DFT results

RPBE ΔSCF on r²SCAN+rVV10 geometries run on NH-terminated TiN(111) (1 ML of NH on the sites of the next N layer), surface N atom (bonded to 3 Ti, and to Ti of the adsorbate; level with the adsorbate-free surface's top heavy atom) beside the adsorbed product of the step N-H* + TiI4 → N-TiI3* + HI, coverage 1.08 per nm² (remark: its lab check passed, but had no case like this; an idealized termination; the product may have lower forms) finished: E_B(N 1s) (E_F = 0, calibrated to one experimental line) = 396.15 eV, N 1s core-level shift with respect to the substrate line = -1.06 eV
HSE06//r²SCAN+rVV10 run on initially bare α-MoO3(010), after adsorbing 7.0 HBr per nm², reaction HBr(g) → HBr(surface, split or whole), 1.29 nm² cell (remark: not checked against measurements; a rebuilt layer, which a real surface needn't reach; the slab may be too thin) finished: average reaction energy from zero to this coverage = -0.29 eV, incremental reaction energy, averaged from 5.4 per nm² up to this coverage = -0.37 eV
r²SCAN+rVV10 with PBEsol's Born charges and ε∞ run on perovskite BaTiO3 with 2 Na for Ba and 1 O vacancy in 8 formula units, lowest arrangement found, stress-free, space group Pm, pseudocubic axes a ≤ b ≤ c, single domain at 0 K and fixed strain (remark: this method missed its lab check; the cell is polar, so this may be a frozen ferroelectric's response) finished: ΔD/(ε_0 ΔE) along a between E = ±1 MV/cm = 149, field-induced polarization along a at 1 MV/cm = 13.07 μC cm⁻², energy storage density at 1 MV/cm along the a axis = 4.91 J/cm³
ωB97X-D3(BJ) run on the reactant complex of the gas-phase oxidative addition Mo(CH2CHCHCH2)2 + HCl → MoH(CH2CHCHCH2)2Cl, triplet finished: S − ΣS(free reactants) at 298 K, 1 bar = -109.8 J/(mol K), net charge of the first reactant fragment from Hirshfeld population analysis = 0.03 e, sum of atomic spin populations over the first reactant = 1.98
r²SCAN run on IrO2 [#136], Mo_Ir, rich limits set by the pure elements or spontaneous vacancies, ignoring other compounds (remark: not checked against measurements) finished: heat of solution of bulk molybdenum at the Ir-rich limit = -3.39 eV, heat of solution of bulk molybdenum at the O-rich limit = -6.25 eV
r²SCAN + Kubo-Greenwood on PBEsol geometries run on a-Ir45Ta30N25, melt-quenched, atoms at rest (remark: this method missed its lab check on glasses; a learned potential made the glass) finished: residual electrical resistivity = 249 μΩ-cm
HISS + one-dimensional multiphonon theory with HSE06 coupling run on w-AlN, V_Al-V_N complex, net spin 0 μB at charge 0 and 1 μB at charge -1 (remark: a lower electronic state was found; depends on where the coupling is taken; such values missed their lab check badly, and real capture can be far faster) finished: direct non-radiative multiphonon capture cross-section for electrons at room temperature, defect initially in charge state 0 = 5.8e-23 cm²
r²SCAN on HSE06 geometries run on theta-Al2O3, Hf_Al-H_i complex, charge -1, spin 1/2, on the Al site with 6 O at a mean 1.93 Å, about Cs symmetry, nucleus: Hf with 1 H at 1.96 Å and 6 O at 2.03 to 2.30 Å, part of the defect and with the most spin finished: Voronoi spin population of the atom = 0.347 electrons